Computed values

harmonic transition-state theory on optB88-vdW//rev-vdW-DF2 predicts that the surface reaction Al(CH$_3$CH(CH$_2$)CH$_3$)2(ads) + ScI$_3$(ads) → Al(CH$_3$CH(CH$_2$)CH$_3$)2I(ads) + ScI$_2$(ads) on Al/Sc-terminated Al$_3$Sc(111) (remark: the same calculation in rev-vdW-DF2 missed its lab check on barriers; an adsorbate has partly split; close to its periodic image, so may depend on the cell's size) has a common logarithm of the rate constant of the back reaction in s⁻¹ per site, at 300 °C and unit coverages of 8.3.